At the HSE06 ΔSCF on r²SCAN+rVV10 geometries level, a Hf atom (bonded to 4 N, and to F of the surface) of intact adsorbed Hf(NEtMe)4 on F-terminated m-HfO2(-111) (18.3 F nm⁻²) (coverage 0.76 per nm²) (remark: not checked against measurements; the surface is metastable, as it has a lower form; a bond of the surface opens; less sure for a transition metal in a compound) shows a shift in Hf 4f7/2 binding energy from that of Hf with 4 N nearest neighbours in Hf(NEtMe)4 vapour of 1.52 eV.